Calculated properties

Fr2CoSiO4 [Cmc21] / HSE06 / calculated band gap 3.85 eV
La4BiPS2 [P2/m] / r2SCAN+rVV10 / mean Bader basin volume (La) 23.3 Å³ / mean Bader basin volume (Bi) 41.5 Å³ / mean Bader basin volume (P) 33.5 Å³ / mean Bader basin volume (S) 30.1 Å³